Simulation summary

According to HSE06, an erbium atom occupying a lead lattice site in Pb₂ZrTiO₆ (PZT 50/50) in R3m, rhombohedral (lattice site of multiplicity 3 and Wyckoff letter a, bonded to 9 O, bond lengths averaging 2.77 Å) has an Er–O nearest-neighbour bond length for charge +1 of 2.22 angstrom, a distance of the Er atom from the lattice site, charge +1 of 0.41 angstrom, an Er–O nearest-neighbour bond length for charge 0 of 2.26 angstrom and a distance of the Er atom from the lattice site, charge 0 of 0.52 angstrom.